Computed values

Compound & Symmetry & Case & Method & Remark & Hole mass (harmonic mean over directions) [m_e] \\
\hline
SnSi5C6 & P3m1, trigonal & uniaxially strained by -2% along [1-100] & DFT (PBEsol) & doubtful: the gap is so narrow that the bands may be inverted & 0.600 \\
SnGeO4 & I41/a & - & DFT (PBEsol) & doubtful & 6.788 \\
silver tetraiodobismuthate (AgBiI4) & Imma, orthorhombic & under +4.5% shear between [100] and [001] & DFT (PBE) & doubtful & 1.285 \\
lanthanum scandium aluminum oxide (La2ScAlO6) & I4/m, tetragonal & using the Lu2ScAlO6 cell parameters & DFT (PBEsol) & - & 0.942 \\